{"formula": "B12BeN2", "sg": "R-3m, rhombohedral", "xc": "r2SCAN", "formation energy from the elements [eV atom⁻¹]": -0.49}
{"formula": "calcium platinum hydride CaPtH6", "sg": "P6_3mc, hexagonal", "xc": "the RPA on a reaction (on r2SCAN's orbitals)", "average H2 desorption energy for complete release (RPA) [eV per molecule]": 0.40}
{"formula": "nickel niobium nitride NiNb2N4", "sg": "Pbam, orthorhombic", "xc": "r2SCAN", "mass per unit volume [g cm⁻³]": 7.24, "formation energy with respect to competing phases [meV atom⁻¹]": 151, "E_coh [eV atom⁻¹]": 5.91, "N(EF) [per eV per atom]": 0.20}
{"formula": "Th2Mn3Al", "sg": "R-3m", "case": "(21-31) surface", "xc": "r2SCAN", "specific surface energy [J/m²]": 1.53}
{"formula": "Co3O14Sb4Zn", "sg": "P6_3, hexagonal", "xc": "r2SCAN+U", "formation energy from the elements [eV atom⁻¹]": -1.50}
{"formula": "strontium tin tungsten oxide Sr4Sn5W2O12", "sg": "P1, triclinic", "case": "spin polarisation off", "xc": "r2SCAN", "formation energy from the elements [eV atom⁻¹]": -2.16}
{"formula": "zinc nickel oxide ZnNiO2", "sg": "I4_1/amd, tetragonal", "xc": "HSE06", "formation energy from the elements [eV atom⁻¹]": -1.44}
{"formula": "iron nickel platinum silicide Fe4Ni3PtSi16", "sg": "P-4m2, tetragonal", "xc": "r2SCAN", "mean atomic volume [Å3/atom]": 13.1}
{"formula": "Ba2GeO6Th", "sg": "P6_3/mmc, hexagonal", "xc": "r2SCAN", "formation energy from the elements [eV atom⁻¹]": -3.01}
{"formula": "magnesium titanium vanadium oxide MgTi3V9O16", "sg": "R-3m, rhombohedral", "xc": "r2SCAN+U", "stabilization energy of the most stable spin configuration found, collinear or not, relative to the trial's own configuration [meV per magnetic atom]": 12.4, "energy gain of noncollinear order at fixed geometry [meV per magnetic atom]": 17.6, "relative spin angle θ for the closest neighbors that are not collinear [deg]": 120, "energy gain of noncollinear order over the lowest collinear state [meV per magnetic atom]": 12.4, "energy lowering from the most stable planar or collinear to a non-coplanar spin structure [meV per magnetic atom]": 0.0, "EFM − E_min (minimum over collinear and non-collinear orders) [meV per magnetic atom]": 228}
{"formula": "stannite Ag2CdGeSe4", "sg": "I-42m, tetragonal", "xc": "r2SCAN+rVV10", "G-modulus [GPa]": 12, "elastic modulus [GPa]": 34}
{"formula": "Ga2SiTe5", "sg": "Imm2, orthorhombic", "xc": "r2SCAN+rVV10", "theoretical min. direct gap [eV]": 0.41}
{"formula": "holmium copper oxide HoCu2O4", "sg": "C2/c, monoclinic", "xc": "HSE06", "remark": "4f moments left out", "largest atom-resolved magnetic moment [μB]": 0.71, "μ_0M_s [T]": 0.00, "lowest energy among non-FM spin configurations, referenced to FM [meV per magnetic atom]": -2}
{"formula": "Fe6Ga2B", "sg": "Pnnm", "case": "(001) surface", "xc": "r2SCAN", "vacuum work function [eV]": 4.05}
{"formula": "copper oxide Cu3O4", "sg": "P2_1/c, monoclinic", "xc": "r2SCAN", "G-modulus [GPa]": 49, "elastic modulus [GPa]": 127}
{"formula": "chromium iridium oxide CrIrO5", "sg": "C2, monoclinic", "case": "(001) surface plane", "xc": "r2SCAN", "specific surface energy [J/m²]": 0.98}
{"formula": "c-zirconium(IV) nitride", "xc": "AFQMC on cohesion (with the RPA's size correction)", "AFQMC cohesive energy [eV atom⁻¹]": 7.16, "ratio of the correlation contribution to the total cohesive energy [%]": 43}
{"formula": "GeTaSe4", "sg": "P-6m2", "xc": "r2SCAN+rVV10", "mass per unit volume [g cm⁻³]": 6.97, "formation energy with respect to competing phases [meV atom⁻¹]": 236, "E_coh [eV atom⁻¹]": 4.25, "N(EF) [per eV per atom]": 0.50}
{"formula": "CoPd4SbSc3Te3", "sg": "R3m, rhombohedral", "xc": "r2SCAN", "remark": "the magnetic order is undecided", "magnetic moment [μ_B/atom]": 0.16}
{"formula": "potassium ferrite", "sg": "Pbca, orthorhombic", "xc": "r2SCAN", "G-modulus [GPa]": 26, "elastic modulus [GPa]": 68}
{"formula": "Y2Be2SiO7", "sg": "P-421m", "experiment": "density = 4280 kg/m³", "xc": "r2SCAN", "mass per unit volume [g cm⁻³]": 4.42, "formation energy with respect to competing phases [meV atom⁻¹]": -18, "E_coh [eV atom⁻¹]": 6.81}
{"formula": "Li3In3Bi2 intermetallic", "sg": "R-3m, rhombohedral", "xc": "r2SCAN", "mass per unit volume [g cm⁻³]": 5.94, "formation energy with respect to competing phases [meV atom⁻¹]": 3, "E_coh [eV atom⁻¹]": 2.40, "N(EF) [per eV per atom]": 0.08}
{"formula": "NbO4Si", "sg": "P2_1, monoclinic", "xc": "r2SCAN", "mean atomic volume [Å3/atom]": 12.8}
{"formula": "B8Ba4O24SiTi3", "sg": "R-3c, rhombohedral", "xc": "r2SCAN+rVV10", "mass per unit volume [g cm⁻³]": 4.26, "formation energy with respect to competing phases [meV atom⁻¹]": 35, "E_coh [eV atom⁻¹]": 6.73}